Relaxed structures from a DFT study of Bi on Se's site in MgZnSe2 (P-4m2)

They can include metastable forms and reference structures, such as a clean host or a free molecule. Learned potentials proposed many of the starting structures, and made any amorphous part.

A periodic cell (BiMg12Se23Zn12, charge -1), relaxed in r2SCAN+rVV10:
48
Lattice="-4.0806 -8.1612 -5.8158 4.0806 -8.1612 5.8158 -8.1612 4.0806 5.8158" pbc="T T T"
Zn -2.048 -10.157 -2.915
Zn -6.155 -6.111 -2.882
Se -2.077 -12.21 -1.579
Se -6.155 -8.188 -1.467
Se -1.982 -8.18 -1.466
Se -6.189 -4.043 -1.463
Se -1.994 -4.046 -1.472
Mg -4.051 -12.265 0.022
Mg -8.175 -8.163 0.041
Mg -4.068 -8.165 -0.023
Mg -4.083 -4.061 -0.045
Mg -8.224 -4.03 0.044
Bi 0.011 -14.277 1.41
Se -4.087 -10.202 1.515
Se -0.039 -10.144 1.53
Se -8.157 -6.098 1.527
Se -4.04 -6.101 1.479
Se 0.01 -6.126 1.546
Se 0.005 -2.099 1.536
Se -4.026 -2.046 1.521
Se -8.083 -2.02 1.58
Zn -6.124 -10.215 2.905
Zn -2.065 -10.209 2.926
Zn 1.991 -10.244 2.886
Zn -6.073 -6.094 2.853
Zn -2.038 -6.126 2.918
Zn 2.045 -6.13 2.938
Zn -6.041 -2.035 2.907
Zn -2.014 -2.033 2.935
Zn -10.159 -2.033 2.952
Se -6.108 -12.285 4.235
Se 1.987 -8.205 4.239
Se -6.082 -8.126 4.215
Se -2.055 -8.158 4.309
Se -6.086 -4.082 4.288
Se -2.022 -4.091 4.31
Se -6.111 -0.003 4.306
Mg -8.161 -7.991 5.686
Mg -8.184 3.914 5.699
Mg -4.108 -8.191 5.825
Mg 0.007 -8.161 5.822
Mg -8.114 -4.058 5.834
Mg -4.062 -4.093 5.822
Mg -8.136 -0.027 5.843
Se -4.127 -6.14 7.326
Se -0.052 -6.142 7.345
Se -4.094 -2.057 7.353
Zn -2.076 -6.154 8.684

A periodic cell (BiMg12Se23Zn12, charge +1), relaxed in r2SCAN+rVV10:
48
Lattice="-4.0806 -8.1612 -5.8158 4.0806 -8.1612 5.8158 -8.1612 4.0806 5.8158" pbc="T T T"
Zn -6.409 -6.025 -2.732
Se -2.227 -12.242 -1.762
Se -1.995 -8.183 -1.454
Se -6.145 -8.13 -1.491
Se -6.265 -4.022 -1.339
Se -1.963 -3.988 -1.308
Mg -8.164 -8.148 0.034
Mg -4.087 -8.137 -0.005
Mg -4.12 -4.036 0.044
Mg 0.029 -8.375 0.054
Mg -8.303 -4.03 0.138
Mg 0.079 -3.954 0.165
Se -4.03 -10.24 1.424
Se -0.049 -6.207 1.419
Se -4.058 -6.102 1.493
Se -0.036 -1.715 1.489
Se -0.024 -10.833 1.56
Se -8.17 -6.116 1.561
Se -8.102 -1.989 1.619
Se -4.098 -2.017 1.583
Bi -0.016 -13.902 1.788
Zn -6.055 -10.242 2.783
Zn -6.072 -6.074 2.85
Zn -10.246 -6.013 2.842
Zn -2.128 -10.308 2.944
Zn -2.031 -6.136 2.875
Zn -2.051 -1.98 2.914
Zn -6.094 -2.036 3.007
Zn -9.96 -1.941 3.17
Se -5.962 -8.181 4.127
Se 1.884 -8.2 4.137
Se -6.102 -12.222 4.227
Se -2.02 -8.207 4.215
Se -2.033 -4.075 4.217
Se -6.122 -4.129 4.335
Se -6.132 0.025 4.358
Mg -8.19 -8.208 5.172
Mg -4.033 -8.197 5.802
Mg -0.045 -8.189 5.826
Mg -4.039 -4.098 5.782
Mg -0.028 -4.135 5.775
Se -4.107 -6.144 7.307
Se -0.108 -6.136 7.332
Se -4.072 -2.065 7.315
Zn -6.184 -2.093 8.568
Zn -6.08 -6.254 8.724
Zn -2.112 -6.155 8.732
Mg -4.173 -3.955 11.3

A periodic cell (BiMg12Se23Zn12, charge +1, atomic moments summing to 1.3 μB), relaxed in r2SCAN+rVV10 with forces of up to 0.15 eV/Å left:
48
Lattice="-4.0806 -8.1612 -5.8158 4.0806 -8.1612 5.8158 -8.1612 4.0806 5.8158" pbc="T T T"
Zn -6.443 -6.119 -2.882
Se -2.111 -12.241 -1.576
Se -6.118 -8.154 -1.54
Se -1.971 -8.184 -1.471
Se -6.136 -4.083 -1.538
Se -1.981 -4.061 -1.467
Mg -8.147 -8.143 0.017
Mg -4.062 -8.132 -0.017
Mg -8.151 -4.079 0.043
Mg -4.074 -4.09 -0.014
Mg 0.044 -4.076 0.064
Se -4.104 -10.18 1.494
Se -8.123 -6.117 1.545
Se -4.063 -6.112 1.512
Se -0.007 -6.122 1.549
Se -4.034 -2.055 1.513
Se -7.991 -2.031 1.529
Se -0.033 -10.238 1.571
Se 0.026 -2.001 1.569
Bi 0.041 -14.258 1.669
Zn -6.131 -10.192 2.875
Zn -2.115 -10.193 2.914
Zn 2.022 -10.239 2.911
Zn -10.155 -6.092 2.906
Zn -6.069 -6.088 2.902
Zn -2.049 -6.12 2.92
Zn -2.04 -2.05 2.915
Zn -9.9 -2.042 3.004
Zn -6.01 -2.039 2.956
Se 1.96 -8.166 4.244
Se -6.075 -12.22 4.279
Se -6.059 -8.161 4.266
Se -2.062 -8.164 4.283
Se -6.105 -4.083 4.319
Se -2.046 -4.077 4.287
Se -6.107 0.009 4.325
Mg -8.179 -7.874 5.553
Mg -0.037 -8.188 5.815
Mg -4.062 -8.146 5.85
Mg -4.068 -4.072 5.821
Mg -0.025 -4.059 5.815
Mg -8.114 -4.086 5.876
Se -0.174 -6.123 7.288
Se -4.08 -2.032 7.335
Se -4.129 -6.103 7.351
Zn -6.112 -2.045 8.692
Zn -2.128 -6.135 8.753
Mg -4.115 -4.335 11.395

A periodic cell (BiMg12Se23Zn12, charge +3), relaxed in r2SCAN+rVV10 with forces of up to 0.22 eV/Å left:
48
Lattice="-4.0806 -8.1612 -5.8158 4.0806 -8.1612 5.8158 -8.1612 4.0806 5.8158" pbc="T T T"
Zn -6.389 -5.859 -2.908
Se -6.093 -7.975 -1.577
Se -2.063 -4.161 -1.445
Se -6.182 -3.983 -1.393
Se -1.903 -8.348 -1.337
Se -1.954 -12.505 -1.23
Mg -4.133 -8.198 0.007
Mg -8.18 -4.176 0.106
Mg -4.126 -4.07 0.063
Mg 0.006 -4.065 0.1
Mg 0.134 -8.155 0.317
Bi -0.475 -13.407 0.957
Se -0.032 -10.64 1.478
Se -4.087 -10.214 1.517
Se -3.887 -6.143 1.461
Se -0.106 -1.909 1.535
Se -8.138 -2.112 1.574
Se -4.11 -2.078 1.615
Se -8.099 -6.24 1.672
Se 0.066 -6.072 1.666
Zn -10.263 -5.728 2.545
Zn -6.104 -10.24 2.892
Zn -2.125 -10.206 2.942
Zn -5.715 -6.238 2.923
Zn -1.986 -6.089 3.015
Zn -6.114 -2.127 2.994
Zn -2.14 -1.922 3.028
Zn -9.617 -2.148 3.392
Se 1.914 -8.317 4.231
Se -6.016 -12.312 4.254
Se -6.087 -8.205 4.276
Se -2.047 -8.177 4.275
Se -2.047 -4.013 4.295
Se -6.177 -4.255 4.369
Se -6.153 -0.089 4.377
Mg -8.137 -6.7 4.466
Mg -4.072 -8.217 5.832
Mg -4.057 -4.144 5.849
Mg -4.046 -0.065 5.799
Mg -0.073 -8.246 5.864
Mg -0.107 -4.125 5.905
Se -0.182 -6.199 7.336
Se -4.102 -6.192 7.352
Se -4.05 -2.093 7.351
Zn -6.091 -6.311 8.676
Zn -2.12 -6.26 8.769
Zn -6.01 -2.154 8.761
Mg -4.071 -4.326 11.255

A periodic cell (BiMg12Se23Zn12, charge +3, atomic moments summing to 1.3 μB), relaxed in r2SCAN+rVV10 with forces of up to 0.24 eV/Å left:
48
Lattice="-4.0806 -8.1612 -5.8158 4.0806 -8.1612 5.8158 -8.1612 4.0806 5.8158" pbc="T T T"
Zn -6.474 -6.1 -2.779
Se -6.113 -8.119 -1.507
Se -6.097 -4.067 -1.545
Se -2.053 -4.142 -1.52
Se -1.912 -8.303 -1.363
Se -1.882 -12.539 -1.181
Mg -4.107 -8.212 0.042
Mg -8.102 -4.192 0.023
Mg -4.093 -4.122 0.025
Mg 0.006 -4.01 0.038
Mg 0.141 -8.008 0.336
Bi -0.308 -13.542 0.865
Se -0.036 -10.313 1.44
Se -3.945 -6.159 1.506
Se -8.102 -2.138 1.521
Se -0.101 -1.923 1.545
Se -4.111 -10.225 1.551
Se -4.093 -2.116 1.573
Se -8.094 -6.226 1.659
Se 0.043 -5.94 1.689
Zn -10.25 -5.665 2.512
Zn -6.128 -10.262 2.929
Zn -2.077 -10.173 2.876
Zn -5.812 -6.229 2.946
Zn -2.007 -6.119 3.025
Zn -6.086 -2.132 2.965
Zn -2.135 -2.024 3.003
Zn -9.595 -2.13 3.335
Se 1.894 -8.333 4.21
Se -6.064 -12.309 4.319
Se -2.078 -8.198 4.293
Se -2.036 -4.058 4.332
Se -6.131 -0.089 4.344
Se -6.171 -8.227 4.352
Se -6.171 -4.216 4.367
Mg -8.188 -6.603 4.594
Mg -0.072 -8.27 5.836
Mg -4.092 -8.208 5.84
Mg -4.062 -4.149 5.861
Mg -0.061 -4.114 5.906
Mg -4.092 -0.097 5.856
Se -0.132 -6.208 7.323
Se -4.067 -6.194 7.358
Se -4.073 -2.116 7.387
Zn -6.124 -6.252 8.604
Zn -2.092 -6.219 8.789
Zn -6.051 -2.171 8.777
Mg -4.164 -4.246 11.349

A periodic cell (BiMg12Se23Zn12, atomic moments summing to 0.7 μB), relaxed in r2SCAN+rVV10:
48
Lattice="-4.0806 -8.1612 -5.8158 4.0806 -8.1612 5.8158 -8.1612 4.0806 5.8158" pbc="T T T"
Zn -6.271 -6.092 -2.794
Se -2.138 -12.228 -1.628
Se -6.16 -8.181 -1.46
Se -1.971 -8.197 -1.437
Se -6.195 -4.033 -1.437
Se -1.988 -4.036 -1.439
Mg -8.185 -8.164 0.047
Mg -4.072 -8.151 -0.015
Mg -4.088 -4.064 -0.011
Mg -8.22 -4.041 0.08
Mg 0.033 -4.025 0.073
Se -0.035 -10.343 1.509
Se -4.069 -10.202 1.491
Se -8.151 -6.112 1.544
Se -4.056 -6.107 1.494
Se -0.022 -6.129 1.5
Se -4.05 -2.043 1.539
Se 0.001 -1.907 1.515
Bi 0.007 -14.283 1.61
Se -8.075 -2.016 1.589
Zn 2.009 -10.27 2.874
Zn -6.104 -10.212 2.862
Zn -2.074 -10.217 2.921
Zn -10.203 -6.059 2.891
Zn -6.074 -6.091 2.874
Zn -2.041 -6.121 2.909
Zn 2.011 -6.136 2.867
Zn -2.029 -2.012 2.921
Zn -6.052 -2.039 2.952
Zn -10.045 -2.033 3.051
Se -6.062 -12.261 4.22
Se -6.042 -8.155 4.212
Se 1.927 -8.198 4.196
Se -2.042 -8.165 4.282
Se -6.099 -4.095 4.312
Se -2.022 -4.075 4.278
Se -6.125 0.006 4.328
Mg -8.18 -8.09 5.519
Mg -4.072 -8.187 5.831
Mg -0.016 -8.173 5.833
Mg -4.053 -4.088 5.808
Mg -0.003 -4.102 5.83
Mg -8.104 -4.148 5.88
Se -4.116 -6.132 7.324
Se -0.068 -6.139 7.342
Se -4.09 -2.062 7.348
Zn -2.085 -6.166 8.7
Mg -4.114 -4.15 11.34

A periodic cell (BiMg12Se23Zn12, charge +2, atomic moments summing to 0.7 μB), relaxed in r2SCAN+rVV10 with forces of up to 0.21 eV/Å left:
48
Lattice="-4.0806 -8.1612 -5.8158 4.0806 -8.1612 5.8158 -8.1612 4.0806 5.8158" pbc="T T T"
Zn -6.296 -5.956 -2.92
Se -6.136 -8.032 -1.522
Se -2.067 -4.108 -1.504
Se -6.165 -4.002 -1.458
Se -1.939 -8.261 -1.361
Se -1.873 -12.657 -1.093
Mg -4.143 -8.19 0.027
Mg -4.122 -4.073 0.019
Mg -8.155 -4.192 0.058
Mg -0.016 -4.008 0.064
Mg 0.127 -8.052 0.317
Bi -0.35 -13.853 0.977
Se -0.061 -10.34 1.421
Se -4.1 -10.219 1.525
Se -3.935 -6.123 1.482
Se -8.113 -2.124 1.542
Se -0.093 -1.892 1.53
Se -4.084 -2.084 1.592
Se -8.114 -6.231 1.693
Se 0.056 -5.97 1.674
Zn -10.26 -5.644 2.547
Zn -6.115 -10.275 2.914
Zn -2.079 -10.187 2.891
Zn -5.793 -6.201 2.943
Zn -2.002 -6.095 3.009
Zn -6.085 -2.125 2.975
Zn -2.114 -1.952 3.022
Zn -9.642 -2.087 3.327
Se 1.9 -8.367 4.198
Se -6.034 -12.351 4.257
Se -6.092 -8.211 4.277
Se -2.056 -8.176 4.28
Se -2.014 -4.026 4.319
Se -6.157 -4.199 4.368
Se -6.158 -0.092 4.365
Mg -8.176 -6.802 4.664
Mg -4.079 -8.214 5.824
Mg -0.054 -8.238 5.842
Mg -4.046 -4.141 5.848
Mg -4.09 -0.073 5.844
Mg -0.056 -4.152 5.932
Se -4.099 -6.196 7.337
Se -0.153 -6.221 7.362
Se -4.073 -2.108 7.379
Zn -6.168 -6.258 8.566
Zn -2.113 -6.26 8.756
Zn -6.046 -2.183 8.799
Mg -4.114 -4.207 11.296

A periodic cell (BiMg12Se23Zn12, charge +3), relaxed in r2SCAN+rVV10 with forces of up to 0.27 eV/Å left:
48
Lattice="-4.0806 -8.1612 -5.8158 4.0806 -8.1612 5.8158 -8.1612 4.0806 5.8158" pbc="T T T"
Zn -2.312 -10.094 -2.969
Zn -6.653 -6.232 -2.619
Se -2.105 -12.12 -1.635
Se -2.048 -8.08 -1.608
Se -6.104 -8.258 -1.534
Se -6.076 -4.192 -1.537
Se -1.953 -3.999 -1.485
Mg -4.065 -12.241 0.002
Mg -4.06 -8.22 -0.035
Mg -3.993 -4.144 -0.028
Mg -8.075 -8.284 0.085
Mg -0.125 -8.052 0.057
Mg -8.099 -4.135 0.087
Bi 0.26 -13.408 0.928
Se -0.016 -10.599 1.375
Se -4.124 -10.225 1.538
Se -3.95 -6.189 1.498
Se -0.145 -1.966 1.456
Se -0.018 -6.111 1.584
Se -4.133 -2.167 1.561
Se -7.991 -2.143 1.612
Se -8.133 -6.218 1.659
Zn -5.953 -5.682 2.554
Zn -10.085 -1.825 2.812
Zn -6.124 -10.374 2.94
Zn -2.103 -10.334 2.866
Zn -2.133 -2.147 2.899
Zn -1.994 -6.168 3.027
Zn -6.06 -2.111 3.058
Se 1.858 -8.168 4.128
Se -2.037 -8.298 4.228
Se -6.022 -12.383 4.328
Se -2.041 -4.124 4.323
Mg -8.06 -6.786 4.406
Se -6.17 -4.241 4.446
Se -6.04 -0.071 4.391
Se -6.204 -8.536 4.646
Mg -0.045 -8.322 5.823
Mg -3.948 -8.287 5.902
Mg -4.024 -4.182 5.89
Mg -8.112 -0.021 5.864
Se -0.05 -6.204 7.248
Se -4.051 -6.222 7.37
Se -4.058 -2.14 7.407
Zn -6.132 -6.167 8.637
Zn -2.023 -6.271 8.73
Zn -6.105 -1.964 8.7
Mg -4.198 -4.535 11.123

A periodic cell (BiMg12Se23Zn12, charge +3), relaxed in r2SCAN+rVV10 with forces of up to 0.18 eV/Å left:
48
Lattice="-4.0806 -8.1612 -5.8158 4.0806 -8.1612 5.8158 -8.1612 4.0806 5.8158" pbc="T T T"
Zn -2.31 -10.155 -3.034
Zn -6.537 -6.067 -2.517
Se -2.212 -12.206 -1.674
Se -2.009 -8.192 -1.57
Se -2.015 -4.14 -1.627
Se -6.042 -8.161 -1.533
Se -6.095 -4 -1.463
Mg -4.079 -12.119 0.035
Mg -4.022 -8.117 0.009
Mg -3.981 -4.063 -0.01
Mg -0.082 -8.11 0.146
Mg -0.056 -4.088 0.051
Mg -7.967 -8.198 0.167
Mg -7.984 -4.084 0.274
Se -0.093 -1.78 1.277
Se -0.193 -10.402 1.355
Se -4.129 -10.12 1.587
Se -3.979 -6.089 1.554
Se -0.076 -6.069 1.564
Se -4.06 -2.059 1.567
Se -7.853 -2.059 1.743
Se -8.075 -6.195 1.783
Zn -10.084 -2.129 2.741
Zn 1.739 -10.324 2.78
Zn -5.934 -5.615 2.753
Zn -2.01 -2.022 2.819
Zn -2.112 -10.105 2.931
Zn -6.065 -10.161 3.004
Zn -2.015 -6.049 3.055
Zn -5.904 -2.036 3.16
Se 1.776 -8.22 4.098
Se -2.015 -3.976 4.322
Se -2.103 -8.111 4.37
Se -6.002 0.01 4.544
Se -6.028 -12.085 4.619
Se -6.06 -4.089 4.571
Mg -8.225 -7.019 4.685
Se -6.154 -8.473 4.818
Mg -0.035 -8.2 5.863
Mg -3.924 -4.071 5.971
Mg -3.946 -8.172 6.114
Bi -7.592 -10.378 6.254
Se 0.042 -6.066 7.327
Se -4.019 -2.053 7.496
Se -4.031 -6.054 7.616
Zn -1.889 -6.436 8.694
Zn -6.161 -2.036 8.66
Mg -4.183 -5.119 10.41

A periodic cell (BiMg12Se23Zn12, charge +3, atomic moments summing to 1.3 μB), relaxed in r2SCAN+rVV10 with forces of up to 0.31 eV/Å left:
48
Lattice="-4.0806 -8.1612 -5.8158 4.0806 -8.1612 5.8158 -8.1612 4.0806 5.8158" pbc="T T T"
Zn -2.269 -10.259 -2.95
Zn -6.682 -6.183 -2.624
Se -6.088 -4.132 -1.587
Se -2.028 -4.097 -1.618
Se -1.993 -12.227 -1.491
Se -6.132 -8.219 -1.545
Se -2.02 -8.24 -1.506
Mg -4.028 -4.151 -0.065
Mg -4.071 -12.227 0.009
Mg -4.116 -8.216 -0.006
Mg -8.117 -4.208 0.011
Mg -0.087 -7.985 0.209
Bi 0.291 -13.56 0.891
Se -0.015 -10.274 1.387
Se -4.145 -10.216 1.549
Se -3.963 -6.168 1.495
Se -8.02 -2.185 1.523
Se -4.124 -2.163 1.521
Se -0.11 -1.974 1.482
Se -8.156 -6.249 1.649
Se -0.008 -5.964 1.616
Zn -5.986 -5.687 2.535
Zn -2.07 -10.239 2.806
Zn -6.15 -10.437 2.921
Zn -2.127 -2.112 2.887
Zn -1.997 -6.12 3.029
Zn -9.853 -2.107 3.046
Zn -6.067 -2.132 2.994
Se -2.051 -8.246 4.23
Se 1.964 -8.206 4.201
Se -6.027 -12.462 4.265
Se -2.045 -4.075 4.325
Se -6.082 -0.105 4.336
Se -6.205 -4.226 4.416
Se -6.269 -8.565 4.621
Mg -8.041 -6.664 4.568
Mg -4 -8.282 5.845
Mg -0.029 -8.312 5.778
Mg -8.172 0.042 5.778
Mg -4.05 -4.18 5.857
Mg -4.046 -0.142 5.873
Se -0.052 -6.209 7.22
Se -4.067 -6.238 7.315
Se -4.082 -2.153 7.387
Zn -6.122 -6.13 8.599
Zn -2.048 -6.313 8.674
Zn -6.101 -2.027 8.735
Mg -4.093 -4.257 11.362

A periodic cell (BiMg12Se23Zn12, charge +2, atomic moments summing to 0.7 μB), relaxed in r2SCAN+rVV10:
48
Lattice="-4.0806 -8.1612 -5.8158 4.0806 -8.1612 5.8158 -8.1612 4.0806 5.8158" pbc="T T T"
Zn -6.504 -6.061 -2.819
Se -2.206 -12.23 -1.767
Se -6.059 -8.111 -1.61
Se -1.979 -8.157 -1.549
Se -6.137 -4.072 -1.456
Se -1.901 -3.984 -1.355
Mg -4.038 -8.145 -0.055
Mg -8.069 -8.159 -0.026
Mg -4.034 -4.067 0.026
Mg -8.163 -4.085 0.113
Se -4.021 -10.22 1.421
Se 0.003 -6.202 1.484
Se -4.005 -6.133 1.469
Se -4.077 -2.042 1.543
Se -0.004 -1.866 1.485
Se 0.022 -10.725 1.56
Se -8.091 -6.162 1.556
Se -8.049 -2.027 1.574
Bi 0.013 -13.649 1.708
Zn -6.043 -10.244 2.797
Zn -5.984 -6.126 2.848
Zn -10.2 -6.029 2.789
Zn -2.118 -10.256 2.918
Zn -2.014 -6.135 2.892
Zn -2.047 -2.022 2.872
Zn -6.056 -2.065 2.984
Zn -9.941 -1.909 3.073
Se 1.941 -8.161 4.144
Se -6.008 -12.235 4.241
Se -5.931 -8.218 4.185
Se -2.001 -8.206 4.216
Se -2.027 -4.073 4.211
Se -6.082 -4.158 4.311
Se -6.061 -0.006 4.332
Mg -8.173 -7.712 5.017
Mg -0.019 -4.096 5.75
Mg -3.978 -8.189 5.833
Mg -0.011 -8.222 5.793
Mg -8.122 -4.116 5.782
Mg -4.016 -4.106 5.785
Mg -8.021 0.027 5.943
Se -0.129 -6.141 7.248
Se -4.069 -6.133 7.327
Se -4.007 -2.057 7.288
Zn -6.076 -2.065 8.562
Zn -6.035 -6.202 8.728
Zn -2.069 -6.179 8.73
Mg -4.101 -4.371 11.186

A periodic cell (BiMg12Se23Zn12, charge +2, atomic moments summing to 0.7 μB), relaxed in r2SCAN+rVV10:
48
Lattice="-4.0806 -8.1612 -5.8158 4.0806 -8.1612 5.8158 -8.1612 4.0806 5.8158" pbc="T T T"
Zn -6.566 -6.073 -2.777
Se -2.241 -12.239 -1.747
Se -6.091 -8.13 -1.59
Se -2.006 -8.168 -1.508
Se -6.173 -4.078 -1.426
Se -1.922 -3.975 -1.308
Mg -8.105 -8.161 -0.007
Mg -4.071 -8.152 -0.026
Mg -8.21 -4.08 0.134
Mg -4.066 -4.074 0.059
Mg 0.116 -4.1 0.179
Se -4.068 -10.231 1.443
Se -0.036 -6.262 1.507
Se -4.048 -6.141 1.498
Se -0.026 -1.909 1.53
Se -0.017 -10.733 1.605
Se -8.125 -6.158 1.564
Se -8.094 -2.026 1.601
Se -4.122 -2.047 1.569
Bi -0.027 -13.68 1.789
Zn -6.094 -10.234 2.814
Zn -10.208 -6.031 2.825
Zn -2.172 -10.265 2.949
Zn -2.054 -6.155 2.914
Zn -6.038 -6.111 2.874
Zn -2.089 -2.044 2.89
Zn -6.098 -2.056 3.014
Zn -9.956 -1.913 3.139
Se -5.975 -8.208 4.199
Se -2.046 -8.219 4.25
Se 1.905 -8.166 4.185
Se -2.064 -4.092 4.233
Se -6.053 -12.226 4.263
Se -6.119 -4.149 4.332
Se -6.102 0.003 4.358
Mg -8.22 -7.875 5.114
Mg -0.055 -8.228 5.822
Mg -8.147 -4.207 5.824
Mg -4.054 -4.108 5.802
Mg -0.053 -4.105 5.768
Mg -4.03 -8.188 5.857
Se -0.172 -6.145 7.273
Se -4.056 -2.059 7.305
Se -4.114 -6.131 7.35
Zn -6.12 -2.08 8.589
Zn -6.08 -6.2 8.756
Zn -2.111 -6.169 8.753
Mg -4.136 -4.475 11.194

A periodic cell (BiMg12Se23Zn12, charge +1, atomic moments summing to 1.4 μB), relaxed in r2SCAN+rVV10:
48
Lattice="-4.0806 -8.1612 -5.8158 4.0806 -8.1612 5.8158 -8.1612 4.0806 5.8158" pbc="T T T"
Zn -6.317 -6.12 -2.6
Zn -1.835 -6.11 -2.611
Se -2.152 -12.243 -1.667
Se -2.05 -8.226 -1.476
Se -2.048 -4.002 -1.473
Se -6.17 -8.223 -1.435
Se -6.164 -4.015 -1.433
Mg -4.1 -8.162 0.037
Mg 0.005 -8.216 0.035
Mg -4.096 -4.059 0.042
Mg -0.003 -4.04 0.041
Mg -8.226 -4.069 0.053
Se -0.033 -10.335 1.476
Se -4.059 -10.23 1.493
Se -8.182 -6.123 1.526
Se -4.069 -6.11 1.514
Se -0.053 -6.13 1.477
Se -0.055 -1.923 1.482
Bi -0.042 -14.302 1.569
Se -8.206 -2.025 1.562
Se -4.112 -2.031 1.56
Zn -6.112 -10.221 2.821
Zn -10.247 -6.092 2.83
Zn -2.061 -10.21 2.897
Zn -6.107 -6.095 2.859
Zn -2.049 -6.131 2.915
Zn -6.138 -2.051 2.942
Zn -2.07 -2.04 2.909
Se 1.924 -8.206 4.15
Se -6.045 -12.274 4.177
Se -6.044 -8.172 4.176
Se -2.034 -8.179 4.274
Se -6.15 -4.1 4.289
Se -2.035 -4.086 4.269
Se -6.157 0.002 4.293
Mg -8.184 -8.016 5.437
Mg -4.077 -8.18 5.792
Mg -0.005 -8.197 5.811
Mg -4.081 -4.095 5.771
Mg -0.005 -4.102 5.802
Mg -4.152 -0.022 5.858
Se -4.059 -6.138 7.296
Se 0.064 -6.149 7.327
Se -4.102 -2.081 7.327
Zn -6.123 -6.167 8.61
Zn -6.168 -2.066 8.634
Zn -2.013 -6.18 8.663
Mg -4.108 -4.246 11.25

A periodic cell (BiMg12Se23Zn12, charge +2, atomic moments summing to 0.7 μB), relaxed in r2SCAN+rVV10 with forces of up to 0.19 eV/Å left:
48
Lattice="-4.0806 -8.1612 -5.8158 4.0806 -8.1612 5.8158 -8.1612 4.0806 5.8158" pbc="T T T"
Zn -2.302 -10.143 -2.933
Zn -6.639 -6.158 -2.64
Se -2.1 -12.175 -1.6
Se -6.089 -4.115 -1.56
Se -1.962 -4.042 -1.554
Se -6.098 -8.201 -1.549
Se -2.015 -8.141 -1.544
Mg -3.989 -4.13 -0.072
Mg -4.066 -12.225 0.014
Mg -4.065 -8.207 -0.022
Mg -8.072 -8.281 0.082
Mg -8.119 -4.174 0.059
Mg -0.093 -8.035 0.162
Bi 0.282 -13.865 0.977
Se -0.048 -10.322 1.359
Se -0.101 -1.912 1.432
Se -4.157 -10.208 1.55
Se -3.975 -6.156 1.493
Se -4.096 -2.146 1.528
Se -0.031 -5.992 1.566
Se -7.973 -2.185 1.601
Se -8.137 -6.241 1.687
Zn -5.979 -5.667 2.575
Zn -2.069 -10.237 2.799
Zn -2.081 -2.093 2.864
Zn -10.064 -1.975 2.857
Zn -6.142 -10.431 2.974
Zn -2 -6.119 3.013
Zn -6.027 -2.133 3.028
Se 1.888 -8.217 4.104
Se -2.078 -8.239 4.234
Se -6.022 -12.484 4.284
Se -2.033 -4.066 4.311
Se -6.155 -4.212 4.449
Se -6.024 -0.098 4.365
Mg -8.083 -6.86 4.611
Se -6.288 -8.67 4.738
Mg -0.034 -8.31 5.762
Mg -8.123 0.067 5.796
Mg -4.004 -8.327 5.892
Mg -4.015 -4.179 5.877
Se -0.041 -6.21 7.222
Se -4.052 -6.246 7.322
Se -4.064 -2.145 7.404
Zn -6.154 -6.188 8.576
Zn -2.031 -6.322 8.687
Zn -6.134 -2.009 8.699
Mg -4.178 -4.217 11.261

A periodic cell (BiMg24Se47Zn24, charge -1), relaxed in r2SCAN+rVV10:
96
Lattice="0 8.1612 11.6317 8.1612 -12.2419 0 8.1612 12.2419 0" pbc="T T T"
Mg 4.068 -4.073 0
Mg 12.233 -4.077 -0.001
Mg 8.148 -4.009 0
Mg 4.041 0.021 0.023
Mg 8.146 0.028 0.001
Mg 12.252 0.02 0.023
Mg 4.05 4.065 0.011
Mg 12.255 4.064 0.013
Bi 8.163 -10.202 1.398
Se 8.152 -6.008 1.534
Se 4.073 -2.036 1.531
Se 8.155 -1.989 1.539
Se 12.237 -2.039 1.529
Se 4.136 2.045 1.545
Se 8.161 2.049 1.526
Se 4.067 6.122 1.52
Se 8.153 6.079 1.518
Se 12.238 6.125 1.52
Se 8.155 10.092 1.537
Se 12.179 2.045 1.552
Zn 6.116 -6.121 2.919
Zn 10.186 -6.124 2.912
Zn 6.11 -2.022 2.916
Zn 10.201 -2.028 2.916
Zn 2.07 2.041 2.941
Zn 6.142 2.043 2.899
Zn 10.176 2.039 2.91
Zn 14.254 2.04 2.938
Zn 6.11 6.116 2.895
Zn 10.198 6.116 2.896
Zn 6.121 10.211 2.92
Zn 10.19 10.213 2.92
Se 6.105 -4.063 4.295
Se 10.192 -4.067 4.294
Se 2.08 -0.042 4.345
Se 6.127 0.012 4.305
Se 10.19 0.005 4.309
Se 14.238 -0.041 4.341
Se 2.069 4.128 4.332
Se 6.127 4.084 4.285
Se 10.174 4.085 4.288
Se 14.236 4.125 4.33
Se 6.109 8.147 4.286
Se 10.189 8.148 4.287
Mg 8.151 -8.17 5.782
Mg 8.148 -4.085 5.817
Mg 4.098 -0.022 5.846
Mg 8.157 0.001 5.836
Mg 12.221 -0.022 5.845
Mg 4.095 4.108 5.809
Mg 8.149 4.111 5.82
Mg 12.207 4.105 5.81
Mg 4.072 8.168 5.81
Mg 8.148 8.172 5.811
Mg 12.223 8.168 5.814
Mg 8.157 12.234 5.792
Se 8.149 -6.137 7.328
Se 4.057 2.062 7.308
Se 8.156 2.066 7.332
Se 12.253 2.059 7.311
Se 4.111 6.129 7.33
Se 12.187 6.126 7.332
Se 8.157 10.202 7.349
Se 8.156 14.275 7.326
Se 8.157 -2.047 7.351
Se 8.148 6.145 7.355
Se 4.065 10.185 7.363
Se 12.246 10.185 7.366
Zn 6.128 -2.049 8.749
Zn 10.186 -2.048 8.749
Zn 6.086 2.075 8.683
Zn 10.223 2.072 8.688
Zn 2.055 6.095 8.676
Zn 10.181 6.148 8.744
Zn 14.244 6.093 8.677
Zn 6.113 6.152 8.743
Zn 6.116 10.201 8.725
Zn 10.197 10.203 8.728
Zn 6.12 14.273 8.707
Zn 10.193 14.276 8.707
Se 10.232 0.048 10.043
Se 6.072 0.051 10.04
Se 2.07 8.106 10.049
Se 2.035 4.071 10.092
Se 6.109 4.099 10.101
Se 10.191 4.096 10.104
Se 14.267 4.068 10.091
Se 14.23 8.105 10.051
Se 6.1 8.177 10.128
Se 10.196 8.176 10.128
Se 6.101 12.244 10.102
Se 10.206 12.247 10.104
Mg 8.151 0.194 11.513
Mg 8.148 20.211 11.517
Mg 8.152 12.223 11.61
Mg 8.15 16.264 11.617
